TASK run on MnFe3Co4Ni8 [Pmm2], Cu substituting for Ni (site 1 of 8), 12.5% Cu finished: near-Fermi-level density of states (DOS, window half-width ≈ 0.4 eV) = 0.636 states/eV per atom, degree of spin polarisation around EF = -57.96 %, net spin magnetization integrated over the cell = 24.64 Bohr magnetons, max. atomic spin moment ms = 3.776 Bohr magnetons
DFT-PBEsol run on LaScHfPt2 [F222] finished: near-Fermi-level density of states (DOS, window half-width ≈ 0.4 eV) = 0.840 states/eV per atom, polycrystalline shear modulus in the Voigt-Reuss-Hill approximation = 29.53 GPa, VRH Young's modulus = 81.73 GPa, Poisson's ratio (Voigt–Reuss–Hill average) = 0.384, longitudinal sound speed in the polycrystalline material = 3.738 km/s, transverse wave speed cT in a polycrystalline solid = 1.623 km/s
SG4 run on PdPt4La [P-6m2], point defect In_Pd, 1 in 6 finished: near-Fermi-level density of states (DOS, window half-width ≈ 0.4 eV) = 0.680 states/eV per atom
r2SCAN+SOC run on V2AlC MAX phase [P63/mmc], Br substituting for C, 1 in 8 finished: near-Fermi-level density of states (DOS, window half-width ≈ 0.4 eV) = 0.612 states/eV per atom
DFT (r2SCAN) run on Al2CuAg [P3m1], point defect In_Al (next to 3 Ag and 9 Al), 1 in 18 finished: near-Fermi-level density of states (DOS, window half-width ≈ 0.4 eV) = 0.280 states/eV per atom
hybrid DFT (HSE06) run on VNi5 [Cmmm], neutral V vacancy, 36-atom cell finished: near-Fermi-level density of states (DOS, window half-width ≈ 0.4 eV) = 0.711 states/eV per atom
optB88-vdW run on Zn2RhCa [Cmcm] finished: near-Fermi-level density of states (DOS, window half-width ≈ 0.4 eV) = 0.441 states/eV per atom
DFT-PBEsol run on Nb2Cr3Si [R-3m] finished: near-Fermi-level density of states (DOS, window half-width ≈ 0.4 eV) = 0.668 states/eV per atom
hybrid DFT (HSE06) run on A15 SnTa3, point defect Si_Sn, 1 in 8 finished: near-Fermi-level density of states (DOS, window half-width ≈ 0.4 eV) = 0.727 states/eV per atom
hybrid DFT (HSE06) run on In5Al2N3As4 [R3m], Mg substituting for In (site 5 of 5), 1 in 15 finished: near-Fermi-level density of states (DOS, window half-width ≈ 0.4 eV) = 0.075 states/eV per atom
r2SCAN+SOC run on CuPdBa2N [P4/mmm], point defect C_N, 1 in 6 finished: near-Fermi-level density of states (DOS, window half-width ≈ 0.4 eV) = 0.287 states/eV per atom
BLYP run on RuLaK2O6 [Fm-3m], point defect Ba_K, 1 in 6 finished: near-Fermi-level density of states (DOS, window half-width ≈ 0.4 eV) = 0.542 states/eV per atom
DFT-PBEsol run on Ir3Ti2Ca [P4/mmm], point defect Vac_Ca^{×}, 54-atom cell finished: near-Fermi-level density of states (DOS, window half-width ≈ 0.4 eV) = 0.564 states/eV per atom
DFT-PBEsol run on TaTi7C4 [R3m] finished: near-Fermi-level density of states (DOS, window half-width ≈ 0.4 eV) = 0.574 states/eV per atom
HSEsol run on keithconnite (Pd20Te7) finished: near-Fermi-level density of states (DOS, window half-width ≈ 0.4 eV) = 0.314 states/eV per atom
optB88-vdW run on AlOsMoLi [F-43m] finished: near-Fermi-level density of states (DOS, window half-width ≈ 0.4 eV) = 0.231 states/eV per atom
DFT-PBEsol run on InZnAl4Ga2Co6 [C2/m] finished: near-Fermi-level density of states (DOS, window half-width ≈ 0.4 eV) = 0.547 states/eV per atom, degree of spin polarisation around EF = 5.63 %, max. atomic spin moment ms = 0.274 Bohr magnetons, formation energy referenced to the C2/m phases of Co3GaAl2In and Co3GaAl2Zn = 2.401 meV atom⁻¹
DFT (LDA) run on Sr2Zn5Ge3 [Cmm2], Li substituting for Zn (next to 1 Ge and 4 Zn), 1 in 15 finished: near-Fermi-level density of states (DOS, window half-width ≈ 0.4 eV) = 0.274 states/eV per atom
r2SCAN+D3(BJ) run on SnTaS4 [P21/m] finished: near-Fermi-level density of states (DOS, window half-width ≈ 0.4 eV) = 0.250 states/eV per atom
r2SCAN-L run on CuIr2Mg3 [C2/m], point defect Au_Ir, 1 in 8 finished: near-Fermi-level density of states (DOS, window half-width ≈ 0.4 eV) = 0.290 states/eV per atom
DFT (r2SCAN) run on CsCl-type RuTi, point defect Cu_Ti, 1 in 16 finished: near-Fermi-level density of states (DOS, window half-width ≈ 0.4 eV) = 0.347 states/eV per atom
DFT (r2SCAN) run on LiNiH3 [Pm-3m], neutral Ni vacancy, 40-atom cell finished: near-Fermi-level density of states (DOS, window half-width ≈ 0.4 eV) = 0.133 states/eV per atom
DFT-PBEsol run on GdCoSi3 [Fmm2] finished: near-Fermi-level density of states (DOS, window half-width ≈ 0.4 eV) = 0.361 states/eV per atom, degree of spin polarisation around EF = -12.35 %, polycrystalline shear modulus in the Voigt-Reuss-Hill approximation = 78.54 GPa, VRH Young's modulus = 196.6 GPa, max. atomic spin moment ms = 6.919 Bohr magnetons, Poisson's ratio (Voigt–Reuss–Hill average) = 0.252
DFT (r2SCAN) run on Ga4Ag6Ca [P-6m2], point defect Ge_Ga (9-fold site), 1 in 12 finished: near-Fermi-level density of states (DOS, window half-width ≈ 0.4 eV) = 0.338 states/eV per atom
DFT (r2SCAN) run on CuRh3Ca2Sb4 [P-4m2], point defect H_i^{×}, 30-atom cell finished: near-Fermi-level density of states (DOS, window half-width ≈ 0.4 eV) = 0.482 states/eV per atom
DFT-PBEsol run on Sn2AuSb [R-3m], point defect Au_Sn^{×}, 28-atom cell finished: near-Fermi-level density of states (DOS, window half-width ≈ 0.4 eV) = 0.478 states/eV per atom
DFT (r2SCAN) run on Sn4InCu2Au [P-3m1], point defect Pd_Cu, 1 in 8 finished: near-Fermi-level density of states (DOS, window half-width ≈ 0.4 eV) = 0.404 states/eV per atom
DFT-PBEsol run on Ta4Mo3 [I4/mmm], neutral Ta vacancy (8-fold site), 35-atom cell finished: near-Fermi-level density of states (DOS, window half-width ≈ 0.4 eV) = 0.913 states/eV per atom
r2SCAN+SOC run on PtRuTa2 [I4/mmm], point defect Pt_Ta^{×}, 32-atom cell finished: near-Fermi-level density of states (DOS, window half-width ≈ 0.4 eV) = 0.636 states/eV per atom
HSE12s run on GaZn7Ag3Sr3 [P1], far pair finished: near-Fermi-level density of states (DOS, window half-width ≈ 0.4 eV) = 0.382 states/eV per atom
DFT-PBEsol run on Co2RhNb8Sb4 [I-42m], point defect Vac_Co^{×}, 30-atom cell finished: near-Fermi-level density of states (DOS, window half-width ≈ 0.4 eV) = 0.781 states/eV per atom
hybrid DFT (HSE06) run on Chevrel-phase SnMo6Se8, point defect Ga_Sn, 1 in 4 (remark: doubtful: the cell isn't fully relaxed) finished: near-Fermi-level density of states (DOS, window half-width ≈ 0.4 eV) = 0.291 states/eV per atom